DFT results

r2SCAN on r2SCAN+rVV10 geometries predicts that a Cl atom (in Cl2OV; bonded to V; one of 2 alike) of the adsorbed product of the step Si-H* + VOCl3 → Si-VOCl2* + HCl on Si(100)-(2×1), with one H on each dimer atom (coverage 0.85 per nm²) (remark: the product may have lower forms) has a ground-state Bader charge of Cl of -0.52 e.